| Crystal | Space group | Functional | Result |
|---|---|---|---|
| C8H12CdN8O4 | No. 14 | r2SCAN+rVV10 | electrons per atom (filled shells, N 2p) 3.3; band centre from the valence band top (filled shells, N 2p) -4.19 eV; electrons per atom (filled shells, H 1s) 0.5; band centre from the valence band top (filled shells, H 1s) -6.70 eV |
| KCoScBr6 | No. 5 | r2SCAN+U+rVV10 shifted to the HSE06 gap | refractive index at long wavelengths 1.85; electronic permittivity 3.44; refractive index at 589 nm 1.91; birefringence at long wavelengths 0.037; birefringence at 589 nm 0.047; Abbe number 23 |
| Cu2BSe3 | Cmc21 | DFT (r2SCAN) | field gradient Vzz (Cu) -1.41 ×10²¹ V/m²; field gradient's asymmetry (Cu) 0.29; quadrupole coupling size (Cu) 7.48 MHz; highest NQR line (Cu) 3.79 MHz; field gradient Vzz (B) 0.55 ×10²¹ V/m²; field gradient's asymmetry (B) 0.51 |
| HfCrFeAl | F-43m | DFT (r2SCAN) | bulk modulus 131 GPa |
| C9H6O8Pb2 | No. 2 | r2SCAN+rVV10 | electron mass (at 16° from [1−11]) 2.5 m_e; electron mass (at 23° from [110]) 3.9 m_e; electron mass (at 5° from [1−1−1]) 10 m_e |
| Cs2CaTa6Cl18 | No. 148 | DFT (r2SCAN) | field gradient Vzz (Cs) 1.55 ×10²¹ V/m²; field gradient's asymmetry (Cs) 0.00; quadrupole coupling size (Cs) 0.129 MHz; highest NQR line (Cs) 0.028 MHz; field gradient Vzz (Ca) -0.36 ×10²¹ V/m²; field gradient's asymmetry (Ca) 0.00 |
| Cs2ZnFe(CN)6 | No. 225 | DFT (r2SCAN) | volume 17.3 Å³/atom |
| TlCuTcF6 | No. 149 | DFT (r2SCAN) | nearest neighbours (Tc–F) 1.96 Å; nearest neighbours (Cu–F) 2.20 Å; nearest neighbours (Tl–F) 2.78 Å |
| CaLa2Te3 | P-3m1 | hybrid DFT (HSE06) | theoretical band gap with spin-orbit coupling 0.00 eV |
| BaCa4Zn2 | Cmmm | DFT (r2SCAN) | resistivity times mean free path along worst axis 29.9 ×10⁻¹⁶ Ω m² |
| Cs2LiSbBr6 | Fm-3m | r2SCAN+rVV10 | mean Bader basin volume (Cs) 38.8 Å³; mean Bader basin volume (Li) 3.9 Å³; mean Bader basin volume (Sb) 19.6 Å³; mean Bader basin volume (Br) 38.4 Å³ |
| Na2Fe(SO4)F3 | P21/m | r2SCAN+U | largest spin moment within a sphere 4.03 μB; mean spin splitting in the top 1 eV of filled states 0.026 eV; mean spin splitting in the bottom 1 eV of empty states 0.00 eV; best other order less best altermagnet -0.2 meV per magnetic atom |
| LiNiP4O12 | No. 9 | r2SCAN+U | net moment 0.00 μB/atom |
| Y2IrSn | P21/m | DFT (r2SCAN) | electrons per atom (filled shells, Sn 5p) 3.1; band centre from the Fermi level (filled shells, Sn 5p) -2.31 eV |
| Ag3Bi4S8 | No. 12 | DFT (r2SCAN) | mean interband ε2 from 800 to 2500 nm 9.3 |
| Mn3FeS4 | No. 215 | hybrid DFT (HSE06) | theoretical band gap 2.01 eV |